First-principles data

In<sub>6</sub>N<sub>2</sub>P<sub>3</sub>As in #8, neutral V<sub>In</sub> (site 2 of 4), 36 atoms per supercell
functional: PBEsol+D3(BJ)
remark: doubtful: the moment doesn't fit the electron count, so bands are partly filled on this k-mesh
net spin magnetisation per cell: 0.654 μ_B
maximum atom-resolved spin moment: 0.121 μ_B

stannite Cu<sub>2</sub>CdSnSe<sub>4</sub>, Ti<sub>Cu</sub>, 1 in every 10 substituted
functional: B1WC
remark: doubtful: the k-mesh, or the interpolation on it, may be too coarse
net spin magnetisation per cell: 1 μ_B
maximum atom-resolved spin moment: 0.889 μ_B

CsCuS in #63, neutral V<sub>Cs</sub>, 36 atoms per supercell
functional: DD-r²SCANH
net spin magnetisation per cell: 1 μ_B
maximum atom-resolved spin moment: 0.093 μ_B

HgB4O7 in Pmn21, Ga substituting for Hg, 1 in 4
functional: WC
net spin magnetisation per cell: 1 μ_B
maximum atom-resolved spin moment: 0.608 μ_B

Cd5S3Te2 in Cm, P substituting for S (site 2 of 3), 1 in 9
functional: WC
remark: doubtful
net spin magnetisation per cell: 0.168 μ_B
maximum atom-resolved spin moment: 0.022 μ_B

RbMnP in P4/nmm, neutral Mn vacancy, 24-atom cell
functional: HSEsol
remark: doubtful: the result may owe much to the strain of another method's geometry
net spin magnetisation per cell: 18.48 μ_B
maximum atom-resolved spin moment: 3.311 μ_B

hexagonal Mg<sub>3</sub>BN<sub>3</sub>, Cr<sub>Mg</sub> (4-fold site), 1 in every 18 substituted
functional: DFT-r2SCAN
net spin magnetisation per cell: 4 μ_B

skippenite (Bi<sub>2</sub>Se<sub>2</sub>Te), P<sub>Se</sub>, 1 in every 14 substituted
functional: TM
remark: doubtful
net spin magnetisation per cell: 0.291 μ_B
maximum atom-resolved spin moment: 0.042 μ_B

In<sub>3</sub>Ga<sub>5</sub>N<sub>8</sub> in #6, neutral V<sub>In</sub> (site 1 of 3), 32 atoms per supercell
functional: DFT-PBEsol
remark: doubtful: the moment doesn't fit the electron count, so bands are partly filled on this k-mesh
net spin magnetisation per cell: 2.892 μ_B
maximum atom-resolved spin moment: 0.547 μ_B

Cs4SSe in R-3m, N substituting for S, 1 in 4
functional: DFT-r2SCAN
net spin magnetisation per cell: 1 μ_B

CdAt<sub>2</sub>, neutral V<sub>Cd</sub> in a sheet, 36 atoms per supercell
functional: DFT-r2SCAN
net spin magnetisation per cell: 2 μ_B
maximum atom-resolved spin moment: 0.170 μ_B

BaV<sub>3</sub>O<sub>8</sub> in #11, S<sub>O</sub> (site 3 of 6), 1 in every 32 substituted
functional: mBEEF
net spin magnetisation per cell: 4 μ_B
maximum atom-resolved spin moment: 1.009 μ_B

WAlO<sub>4</sub> in #12, Mg<sub>W</sub>, 25% Mg doping
functional: r²SCAN+D3(BJ)
remark: doubtful
net spin magnetisation per cell: 0.498 μ_B
maximum atom-resolved spin moment: 0.087 μ_B

Rb2FeSe2O6 in R-3m, Cu substituting for Fe, 1 in 4
functional: r²SCAN+rVV10
net spin magnetisation per cell: 13 μ_B
maximum atom-resolved spin moment: 3.729 μ_B

Mg<sub>2</sub>Cd<sub>6</sub>S<sub>3</sub>Se<sub>5</sub> in #8, Sb<sub>Mg</sub> (site 1 of 2), 1 in every 4 substituted
functional: DFT-PBEsol
remark: doubtful
net spin magnetisation per cell: 0.222 μ_B
maximum atom-resolved spin moment: 0.068 μ_B

TiNb<sub>2</sub>Al<sub>2</sub> in #127, Mn<sub>Ti</sub>, 1 in every 6 substituted
functional: DFT-HSE06
remark: doubtful
net spin magnetisation per cell: 2.887 μ_B

Ca<sub>5</sub>MgS<sub>6</sub> in #12, In<sub>Ca</sub> (site 1 of 3), 5% In doping
functional: DFT-r2SCAN
net spin magnetisation per cell: 1 μ_B
maximum atom-resolved spin moment: 0.348 μ_B

KAgZrF<sub>6</sub> in #149, neutral Ag<sub>i</sub>, 27 atoms per supercell
functional: DFT-PBEsol
net spin magnetisation per cell: 0.999 μ_B
maximum atom-resolved spin moment: 0.096 μ_B

hcp Ag, Fe<sub>Ag</sub>, 1 in every 36 substituted
functional: HISS
remark: doubtful
net spin magnetisation per cell: 3.776 μ_B

ZnTe in #216, Zr<sub>Zn</sub>, 1 in every 16 substituted
functional: DFT (LDA)
remark: doubtful: the moment doesn't fit the electron count, so bands are partly filled on this k-mesh
net spin magnetisation per cell: 1.746 μ_B
maximum atom-resolved spin moment: 0.913 μ_B

RbLiTe in #129, neutral H<sub>i</sub>, 48 atoms per supercell
functional: DFT-r2SCAN
net spin magnetisation per cell: 1 μ_B
maximum atom-resolved spin moment: 0.598 μ_B

TiMnGaC in #186, neutral Ga<sub>i</sub>, 32 atoms per supercell
functional: DFT-PBEsol
remark: doubtful
net spin magnetisation per cell: 7.504 μ_B

palmierite-type Ba<sub>3</sub>Nb<sub>2</sub>O<sub>8</sub>, Au<sub>Nb</sub>, 1 in every 4 substituted
functional: DFT-PBEsol
remark: doubtful: the moment doesn't fit the electron count, so bands are partly filled on this k-mesh
net spin magnetisation per cell: 1.625 μ_B
maximum atom-resolved spin moment: 0.454 μ_B

CsNaCuP in #11, Sn<sub>P</sub>, 1 in every 8 substituted
functional: PBEsol+U
net spin magnetisation per cell: 0.920 μ_B
maximum atom-resolved spin moment: 0.187 μ_B

beta-Ba<sub>2</sub>TiO<sub>4</sub>, Cs<sub>Ba</sub> (6-fold site), 1 in every 8 substituted
functional: optB88-vdW
net spin magnetisation per cell: 1 μ_B
maximum atom-resolved spin moment: 0.374 μ_B

BeZnS<sub>2</sub> in #122, Ga<sub>Zn</sub>, 1 in every 8 substituted
functional: DFT-r2SCAN
remark: doubtful
net spin magnetisation per cell: 0.108 μ_B
maximum atom-resolved spin moment: 0.036 μ_B

8H-ZnS in P63mc, V substituting for Zn (site 2 of 4), 1 in 24
functional: SCAN0
net spin magnetisation per cell: 3 μ_B
maximum atom-resolved spin moment: 2.550 μ_B

Cs<sub>4</sub>HBr<sub>3</sub> in #65, Te<sub>Br</sub> (site 1 of 2), 16.7% Te doping
functional: DFT (LDA)
net spin magnetisation per cell: 1 μ_B
maximum atom-resolved spin moment: 0.481 μ_B

Mg<sub>3</sub>CdZn<sub>2</sub>Se<sub>6</sub> in #8, neutral V<sub>Mg</sub> (site 2 of 3), 36 atoms per supercell
functional: PBEsol0
remark: doubtful
net spin magnetisation per cell: 2 μ_B

Zr<sub>2</sub>TiGeO<sub>8</sub> in #82, Al<sub>Ge</sub>, 1 in every 4 substituted
functional: SCAN+rVV10
net spin magnetisation per cell: 0.999 μ_B
maximum atom-resolved spin moment: 0.090 μ_B

CdCN<sub>2</sub> in #166, Ge<sub>N</sub>, 3.85% Ge doping
functional: r²SCAN+rVV10
net spin magnetisation per cell: 1 μ_B
maximum atom-resolved spin moment: 0.085 μ_B

Ti<sub>2</sub>TeSe<sub>6</sub>, vanadium-for-Te substitution in a sheet, 1 in every 5 substituted
functional: DFT-HSE06
net spin magnetisation per cell: 1 μ_B
maximum atom-resolved spin moment: 1.321 μ_B